First-principles data

GAM run on CuHg2GaTe2S2 [P1] finished: mixing energy relative to CuHg2GaTe4 and CuHg2GaS4 in the I-4 structure = 23.91 meV/atom
LDA run on CuHg2GaTe3S [P1] finished: mixing energy relative to CuHg2GaTe4 and CuHg2GaS4 in the I-4 structure = 17.40 meV/atom